First-principles data

PET-OMAD-S (machine-learned potential) gives VHfTaC3 in P3m1 a ΔE_f of -0.73 eV atom⁻¹. PET-OMat-S (machine-learned potential) gives monoclinic Fe3Li3Se4 in Cm, No. 8 (remark: not the ground state) a ΔE_f of -0.49 eV atom⁻¹.